Computed values

Compound; System; Theory; Maximum host-atom displacement [angstrom]; E_strain(host) [eV]
atomic S on the Ru(10-10) surface; 1.4 S atoms/nm², most stable site; rev-vdW-DF2; 0.05; 0.07